When K4CdP2 (space group R-3m, #166) (uniaxially strained by +1.6% along [11-20]) is calculated with LDA, the calculated E_g (direct) is 0.778 eV.
When orthorhombic lanthanum indium oxide (space group Pnma, #62) (+1.5% [010] uniaxial strain, lateral dimensions fixed) is calculated with PBE, the calculated E_g (direct) is 2.620 eV.
We ran PBE+D3(BJ) on HgMgSeTe (space group Pmm2, #25) and found that its calculated E_g (direct) is 0.674 eV.
When Li2ZnSnSe4 (space group I-4, #82) (biaxially strained by +2% in the (001) plane, cell otherwise fixed) is calculated with HSE06, the calculated E_g (direct) is 2.360 eV. In experiments on unstrained Li2ZnSnSe4 (monoclinic, Pc), the band gap is 2.0 eV.